DFT results

r2SCAN+rVV10 predicts that tetragonal At1 Bi1 O1 (P4/nmm) has a basal-plane hole effective mass of 0.36 m_e and a hole effective mass along [001] of 8.8 m_e. r2SCAN predicts that monoclinic O4 Pd1 Sb1 (P2/c) has a hole effective mass along b of 1.0 m_e, an effective hole mass along a direction tilted 6° from the c axis of 2.9 m_e and a hole eff. mass (6° from bc-plane normal) of 11 m_e. r2SCAN gives PbAcTaO6 (P-31c) a basal-plane hole effective mass of 7.0 m_e and a hole effective mass along [001] of 3.8 m_e. r2SCAN+rVV10 predicts that C6H8N2S4 (P21/c) has an effective mass of holes in the a direction of 2.1 m_e, a hole effective mass along b of 7.2 m_e and a m_h* (⊥ ab plane) of 17 m_e. r2SCAN+U predicts that monoclinic Fe1 Li4 O12 W3 (P2) has a hole eff. mass (20° from bc-plane normal) of 11 m_e and an effective hole mass along a direction tilted 20° from the c axis of 23 m_e. r2SCAN+rVV10 predicts that trigonal Cl6 In1 Rb1 Th1 (P-31c) has a basal-plane hole effective mass of 1.2 m_e and a hole effective mass along [001] of 1.3 m_e. r2SCAN+rVV10 predicts that monoclinic Cs2 Np1 Rh2 S6 (C2/m) has an effective mass of holes in the a direction of 2.9 m_e, a hole effective mass along b of 7.2 m_e and a m_h* (⊥ ab plane) of 15 m_e. r2SCAN+rVV10 predicts that monoclinic Hf1 Rb2 S6 Y2 (C2/m) has a hole effective mass along b of 0.56 m_e, an effective mass of holes in the a direction of 0.62 m_e and a m_h* (⊥ ab plane) of 21 m_e. r2SCAN+rVV10 gives Cs2BeCrS4 (Fddd) an effective mass of holes in the a direction of 2.9 m_e and a hole effective mass along [001] of 32 m_e. r2SCAN+rVV10 gives orthorhombic In1 Mn1 Sc1 Te3 (Cmcm) an effective mass of holes in the a direction of 0.45 m_e, a hole effective mass along b of 0.56 m_e and a hole effective mass along [001] of 1.2 m_e. r2SCAN gives monoclinic F8 Ge1 Pb2 (C2/m) a hole mass 9° off the ab-plane normal of 1.4 m_e, a hole effective mass along b of 3.2 m_e and a hole effective mass at 9° from the a axis of 7.9 m_e. r2SCAN+U predicts that rhombohedral Cr1 O6 Sr3 Y1 (R-3c) has a basal-plane hole effective mass of 12 m_e and a hole effective mass along [001] of 11 m_e.